First-principles data

Compound, Space group, Case, Method, Remark, Result
anti-CdI2-type Ti2O, P-3m1, (01-12) surface, GGA-PBEsol, -, specific surface energy 2.02 J/m²
CaO5Ti2, "P21, no. 4", -, HSE, -, calculated bandgap energy 3.53 eV
Ga2KPt, "P21/c, no. 14", -, HSE, -, calculated minimum direct band gap 0.22 eV
Li4Sc3Zr7Ir8Cu3Sn6Sb4, Cm, (11-1) surface, r²SCAN, may be polar, specific surface energy 1.64 J/m²